Compound, Case, Functional, Remark, Result
Cl_i in a-In-Ga-Zn-O (In:Ga:Zn = 10:1:1), "vs. ½Cl₂, Fermi level set to the CB edge, relaxed site structure for q = -1: twofold-coordinated chloride, r(Cl–In) = 2.49 Å and 2.54 Å", HISS, a learned potential made the glass; not checked against measurements; one site in one model, ΔEf (charge -1) -1.27 eV
a free-standing (111) film of 5 cation layers cut from cubic (Fm-3m) HfO2, "at +1.5% biaxial strain, bare, held to its symmetry", r2SCAN+rVV10, not checked against measurements; keeps its phase only while its symmetry is held, "surface energy per unit area (mean of both faces, relative to the equally strained crystal) 1.48 J/m2; total energy minus that of the strain-free bulk P21/c structure 637.3 meV per cation; excess energy over the most stable geometry identified for the same slab 82 meV per cation; magnitude of the vacuum potential step across the slab 0.00 eV"
surface reaction CHOH_ads → CH_ads + OH_ads over Ru(10-15), -, rev-vdW-DF2, -, "TS C···O distance (bond cleavage) 1.82 Å; transition-state imaginary-mode wavenumber with immobile slab atoms, sign dropped 396 cm-1; q_ads(TS), net Bader charge -0.61 e; ZPVE correction to the forward barrier height -0.05 eV"
La on Ru's site in a stack of amorphous HfO2 between Ru(0001) electrodes, "1.0 Å from the electrode's outer plane at interface 1, at a site bonded to 1 Hf + 9 Ru, 10.5×10¹³ per cm²", r2SCAN meta-GGA, one site in one model; the defect moves or rebonds away from this site, "d(La–O), shortest bond of the La atom 2.46 Å; Bader charge of the La atom 1.46 e"
"MoF₆ on β-Si₃N₄(0001) (6.0 F/nm², 6.0 NH/nm²)", "molecular adsorption, coverage 0.67 nm⁻²", r2SCAN+rVV10, "the gap nearly closes, so it's sensitive to the cell and method", minimum non-bonding separation of adsorbate F from surface H 2.27 Å; maximum change in Mo–F bond length upon adsorption 0.026 Å
C on O's site in a stack of amorphous Al2O3 between W(110) electrodes with 6.2 more O per nm², "1.2 Å from the electrode's outer plane at interface 1, at a site bonded to 1 Al + 3 W, 8.8×10¹³ per cm²", r2SCAN meta-GGA, one site in one model, "d(C–Al), shortest bond of the C atom 1.91 Å"
a-Ga-Zn-O (cation ratio Ga:Zn = 1:1), "O atom (neighbours Ga at 1.90 Å (which has 4 O), Ga at 1.91 Å (3 O), Zn at 2.04 Å (4 O), Zn at 2.30 Å (5 O); 2.41 Å from the defect) at an O vacancy (charge +1; the missing O was bonded to 2 Ga and 1 Zn; nearest metals Ga at 1.6 Å, Zn at 2.6 Å, Ga at 2.7 Å, Ga at 3.1 Å and Zn at 3.2 Å)", HSE06 on r2SCAN geometries, not checked against measurements; a learned potential made the glass; this form is never the stable one in HSE06, isotropic component of the ¹⁷O hyperfine tensor -102 MHz; ¹⁷O HFC tensor principal value of least magnitude -91.0 MHz; ¹⁷O HFC tensor principal value of intermediate magnitude -92.0 MHz; ¹⁷O HFC tensor principal value of greatest magnitude -123 MHz
SiHF* → SiH* + F* on Ni/Si-terminated NiSi(111), -, r2SCAN+rVV10//rev-vdW-DF2, not checked against measurements, "reaction energy relative to isolated adsorbed species, without coadsorbate interactions -1.13 eV"
gaseous BOCl, name: chlorooxoboron, binary-encounter-Bethe (BEB) theory on Hartree-Fock orbitals with an ωB97M-V threshold, not checked against measurements, "electron-impact ionization rate constant (Maxwellian EEDF, Te = 2 eV) 4.3e-17 m³/s; electron-impact ionization rate constant (Maxwellian EEDF, Te = 3 eV) 5.3e-16 m³/s; electron-impact ionization rate constant (Maxwellian EEDF, Te = 5 eV) 4.8e-15 m³/s; electron-impact ionization rate constant (Maxwellian EEDF, Te = 10 eV) 3.1e-14 m³/s"
cation-codoped polar orthorhombic ZrO₂ containing In (6.25% of cation sites) and Ta (6.25% of cation sites), "fully relaxed, one Zr₂₈In₂Ta₂O₆₄ SQS, uniform shift-across (SA) switching path through Pbcm, O passing through the cation planes", r2SCAN meta-GGA, the same calculation in r2SCAN+rVV10 missed its lab check; real films switch at far lower fields, "Ec,int from the path's maximum slope, forward direction 14.7 MV/cm; backward intrinsic coercive field (maximum-slope estimate from the switching path) 14.4 MV/cm"
pair of neutral Kr and Ba atoms in vacuum, lowest unrestricted SCF solution located, scalar-relativistic r2SCAN, -, excess of α over β electrons at an interatomic distance of 0.8 Å 0.00; excess of α over β electrons at an interatomic distance of 0.9 Å 0.00; excess of α over β electrons at an interatomic distance of 1 Å 0.00; excess of α over β electrons at an interatomic distance of 1.1 Å 0.00; excess of α over β electrons at an interatomic distance of 1.2 Å 2; excess of α over β electrons at an interatomic distance of 1.5 Å 2
gaseous SnH2(iPr)⁺, "singlet, cation of: dihydrido(isopropyl)tin", ωB97X-D3(BJ), -, ZPE correction 2.900 eV